r2SCAN+rVV10 run on ZrO₂(001) (monoclinic, clean surface), S atom (in C2H5S; bonded to C, and to 2 Zr of the surface) of reacted EtSH (split into C2H5S (on Zr) and H (on O)), coverage 0.93 per nm² (remark: the surface is metastable, as it has a lower form; other products may be lower) finished: length of the S–C bond = 1.83 Å, d_min(S_ads–Zr_surf) = 2.68 Å, longest S–Zr bond length to the surface = 2.71 Å, z − z(top heavy atom of the adsorbate-free surface) = 1.1 Å